Calculated properties

PW91 gives tetragonal lead titanate (biaxially strained by +1.6% in the (001) plane) a calculated lowest direct bandgap of 1.965 eV.
r2SCAN predicts that monoclinic ordered Sn₀.₂₅Ge₀.₂₅Si₀.₅O₂ [Pm] has a calculated lowest direct bandgap of 3.151 eV.
LDA predicts that trigonal GaBiAu₂O₄ [P-3m1] (remark: doubtful: the gap is so narrow that the bands may be crossed or inverted) has a calculated lowest direct bandgap of 1.179 eV.
PBE gives rhombohedral SnBi₂PbO₆ [R3] a calculated lowest direct bandgap of 2.355 eV.